1. MgZn2-type KAg2, r2SCAN structure: r2SCAN + spin-orbit coupling ballistic conductance per unit area across the (0001) plane 0.299 ×10¹⁵ S/m², ballistic conductance per unit area across the (10-10) plane 0.346 ×10¹⁵ S/m², ballistic conductance per unit area across the (11-20) plane 0.358 ×10¹⁵ S/m², ballistic conductance per unit area across the (10-11) plane 0.383 ×10¹⁵ S/m²
2. Zn-Nb co-doped wurtzite GaN with 8.33% Zn and 4.17% Nb on the cation sites, stress-free, one quasi-random Ga42Zn4Nb2N48 cell: HSE06 hybrid DFT (remark: not checked against measurements) c-axis longitudinal speed of sound under open-circuit conditions 7.83 km s⁻¹
3. α-quartz SiO2 (space group P3221, no. 154), Ag(i) center, net spin 1 μB at charge +2 and 0 μB at charge +1: HSE06 hybrid DFT mass-weighted atomic displacement between the relaxed +2 and +1 charge states 2.70 amu^½ Å, maximum displacement of any atom between the q = +2 and q = +1 geometries 0.19 Å
4. the reaction SiHOC(CH3)(CHC(CH3)(O))* → acac* + SiH* on Mo(111), acac: acetylacetonate: harmonic transition-state theory on RPBE//rev-vdW-DF2 (remark: the barrier may be far too high, as the path may not begin at the reactant's lowest pose; no saddle, as the path falls straight to the products) log10 of the forward rate constant in s⁻¹ at 200 °C 9.7, log10 of the forward rate constant in s⁻¹ at 300 °C 10.3, log10 of the forward rate constant in s⁻¹ at 400 °C 10.7, log10 of the backward rate constant in site⁻¹ s⁻¹ at 300 °C and unit coverages 4.9